Simulation summary

A nearest-neighbor O_As–Se_As pair in zinc-blende gallium monoarsenide (charge +1, spin 1/2, about Cs symmetry, nucleus: As with 4 Ga at 2.45 to 2.46 Å, 6.22 Å from the atom with the most spin, mean of 2 alike) was studied in DD-PBE0 on HSE06 geometries (remark: this charge is never the stable one; the isotropic part lacks core polarization), where its Fermi contact hyperfine constant of ⁷⁵As equals 44.0 MHz and its axial hyperfine interaction parameter b for ⁷⁵As (where A∥ = a + 2b) equals 6.37 MHz.